Calculations on TaWSi4 [P4/mmm] with DFT-r2SCAN yield a magnetic moment per atom of 0.00 Bohr magnetons per atom. Calculations on MoNCl [R3m] with HSE06+D3 yield a magnetic moment per atom of 0.00 Bohr magnetons per atom. With DFT-r2SCAN, we obtain for rhombohedral ScZrCN [No. 160] a magnetic moment per atom of 0.00 Bohr magnetons per atom. Calculations on Lu2MgO4 [Fd-3m] with DFT-r2SCAN yield a magnetic moment per atom of 0.00 Bohr magnetons per atom. With r2SCAN0, we obtain for pyrochlore scandium disilicate [No. 227] a magnetic moment per atom of 0.00 Bohr magnetons per atom. With DFT-r2SCAN, we obtain for CaPtRh2O6 [Cmmm] a magnetic moment per atom of 0.16 Bohr magnetons per atom. Calculations on rhombohedral Sn3GeO6 [No. 146] with DFT-r2SCAN yield a magnetic moment per atom of 0.00 Bohr magnetons per atom. Calculations on tetragonal K7Mg6CdH8F13 [No. 115] with DFT-r2SCAN yield a magnetic moment per atom of 0.00 Bohr magnetons per atom. With DFT-r2SCAN, we obtain for tetragonal Fe7Ga [No. 139] a magnetic moment per atom of 2.22 Bohr magnetons per atom. Calculations on orthorhombic ScTc2SiC [No. 63] with DFT-r2SCAN yield a magnetic moment per atom of 0.00 Bohr magnetons per atom. Calculations on trigonal Li15Al2N2 [No. 156] with DFT-r2SCAN yield a magnetic moment per atom of 0.00 Bohr magnetons per atom. Calculations on Y3Se4 [Pm-3m] with r2SCAN+rVV10 yield a magnetic moment per atom of 0.00 Bohr magnetons per atom. Calculations on Ni3PtZn4 [Pmmm] with DFT-r2SCAN yield a magnetic moment per atom of 0.00 Bohr magnetons per atom. With DFT-r2SCAN, we obtain for trigonal OsTc7N4 [No. 164] a magnetic moment per atom of 0.00 Bohr magnetons per atom. Calculations on RhB [P-6m2] with DFT-r2SCAN yield a magnetic moment per atom of 0.00 Bohr magnetons per atom. With r2SCAN+rVV10, we obtain for trigonal Tl2CdO2 [No. 164] a magnetic moment per atom of 0.00 Bohr magnetons per atom. Calculations on rhombohedral K2Ba6Cd7Sn9Ge30 [No. 146] with r2SCAN+rVV10 yield a magnetic moment per atom of 0.00 Bohr magnetons per atom. With DFT-r2SCAN, we obtain for Cu2MgSnS4 [I-42m] a magnetic moment per atom of 0.00 Bohr magnetons per atom. With DFT-r2SCAN, we obtain for trigonal V2Fe3Ge3 [No. 162] a magnetic moment per atom of 1.04 Bohr magnetons per atom. Calculations on trigonal ScAlN2 [No. 156] with DFT-r2SCAN yield a magnetic moment per atom of 0.00 Bohr magnetons per atom. With DFT-r2SCAN, we obtain for Mg3InO4 [Pm-3m] a magnetic moment per atom of 0.00 Bohr magnetons per atom. With r2SCAN+U, we obtain for orthorhombic Ni2TaBO6 [No. 62] a magnetic moment per atom of 0.00 Bohr magnetons per atom. Calculations on tetragonal Be2TeSe [No. 122] with DFT-r2SCAN yield a magnetic moment per atom of 0.00 Bohr magnetons per atom. With DFT-r2SCAN, we obtain for monoclinic CuTiMoO6 [No. 5] a magnetic moment per atom of 0.00 Bohr magnetons per atom.